Calculated properties

Y2TeS (P63/mmc), Se at the S position (Se(S)), 1 in 8 by HSE06 hybrid DFT => electronic DOS in a window of about ±0.4 eV centered on the Fermi energy 0.266 states/eV per atom
Rh2AgZn3 (Cmmm), (010) surface, 19.0 Å film by vdW-DF3-opt1 (remark: doubtful: it includes the strain energy of another functional's geometry) => surface energy σ 1.85 J/m²
intermetallic La2PtNiZn4 (Amm2) by HISS => calculated band gap 0.00 eV
NaSr2Ta3O9 (sodium strontium tantalum oxide) (P-3m1), neutral Na-on-Ta antisite (Na(Ta)) (site 1 of 2), 45-atom cell by HSE06 hybrid DFT (remark: doubtful: the average over energy may be far from the value at the Fermi level itself, and can even change the other way) => electronic DOS in a window of about ±0.4 eV centered on the Fermi energy 0.117 states/eV per atom
Ba2MgS2I2 (I4/mmm), (100)-oriented surface, 12.4 Å film by vdW-DF3-opt1 => ionization energy 4.60 eV
Ge4Sn5SiC6 (Cm) by r2SCAN meta-GGA => electronic DOS in a window of about ±0.4 eV centered on the Fermi energy 0.069 states/eV per atom, mixing energy relative to Ge2Si3C3 and Ge2Sn3C3 in the Pm structure 13.09 meV per atom
Li20Ga4SeS15 (Cm) by HSE06 hybrid DFT => calculated maximum bandgap in the neighbourhood of the Fermi energy 3.862 eV, calculated gap between the highest occupied and lowest unoccupied levels 3.862 eV
UCu2As2 (uranium copper arsenide) (P-3m1), neutral As-on-Cu antisite (As(Cu)), 30-atom cell, from the pure elements by HSE06 hybrid DFT (remark: doubtful: it includes the strain energy of another functional's geometry) => defect formation enthalpy ΔHf 1.84 eV
Rb2SrSnTe4 (I-42m), (001) surface, 15.9 Å film by PBEsol+D3(BJ) (remark: doubtful: it includes the strain energy of another functional's geometry) => surface energy σ 0.68 J/m²
SrAlSi2 (strontium aluminum silicide) (P-3m1), Sn at the Al position (Sn(Al)), 25% Sn by r2SCAN meta-GGA => electronic DOS in a window of about ±0.4 eV centered on the Fermi energy 0.266 states/eV per atom
AgSnSi2Te4 (P2/m) by r2SCAN meta-GGA => unit-cell parameter a 7.183 angstrom, lattice constant b 4.153 angstrom, lattice constant c 7.391 angstrom, ρ 6.314 g/cm3, average distance from each atom to its closest neighbor 2.912 angstrom, mean interatomic distance between silicon and its 6 nearest neighbouring atoms 2.885 angstrom
Li3Ta2NbCo3Al3 (Imm2) by r2SCAN meta-GGA => θD^el 523.4 K
Hg5ZnS6 (mercury zinc sulfide) (P3m1), neutral Hg self-interstitial (Hg(i)), 36-atom cell by r2SCAN meta-GGA => maximum host-atom displacement 1.383 angstrom
intermetallic Ca5Pd4Ag (P4/mmm), (101)-oriented surface, 13.7 Å film by GAM => work function φ 3.25 eV
Zr3TiMoC5 (zirconium titanium molybdenum carbide) (Cm), neutral C-site vacancy (V(C)) (site 5 of 5), 30-atom cell by WC => electronic DOS in a window of about ±0.4 eV centered on the Fermi energy 0.243 states/eV per atom
In3GaP4 (indium gallium phosphide) (I212121), neutral In-site vacancy (V(In)) (site 2 of 3), 32-atom cell by GGA-PBEsol (remark: doubtful: the moment doesn't fit the electron count, so bands are partly filled on this k-mesh) => net spin magnetic moment per cell 0.531 μB, largest local spin magnetic moment μ_spin 0.063 μB
rock salt scandium monophosphide, Te at the P position (Te(P)), 1 in 27 by HSE06 hybrid DFT => electronic DOS in a window of about ±0.4 eV centered on the Fermi energy 0.089 states/eV per atom
La2RhNi3Si4 (lanthanum rhodium nickel silicide) (P-4m2), neutral interstitial O (O(i)), 30-atom cell by GGA-PBEsol => electronic DOS in a window of about ±0.4 eV centered on the Fermi energy 0.530 states/eV per atom
ZnHg4SeTe4 (P1) by PET-OMat-S+D3(BJ) (machine-learned potential) => vt (polycrystal) 1.396 km s⁻¹, θD^el 146.5 K
Mg2ZnAl3Sb3Te3 (Cm) by GGA-PBEsol => hole effective mass mh* harmonically averaged over directions 0.200 m_e, Hill-averaged shear modulus GH 20.74 GPa, E_VRH 54.14 GPa, maximum zone-centre phonon frequency ω_max of the modelled cell 306.4 cm^-1, mixing energy relative to ZnAlSbTe and MgAlSbTe in the R3m structure 2.139 meV per atom, Poisson's ratio from the Hill-averaged bulk and shear moduli 0.306
FeCuO (P4/nmm), sheet, 1 layer by optB86b-vdW (remark: not the ground state) => calculated band gap 0.00 eV
YRh2B2C (I4/mmm), (100)-oriented surface, 9.4 Å film by r2SCAN meta-GGA => work function φ 4.22 eV
Sc7Co2S2 (scandium cobalt sulfide) (Imm2) by HSE12s => calculated band gap 0.00 eV
Sc3MnS6 (scandium manganese sulfide) (R3), Zr at the Sc position (Zr(Sc)) (site 1 of 3), 1 in 9 by r2SCAN meta-GGA => substitution energy E_sub -0.19 eV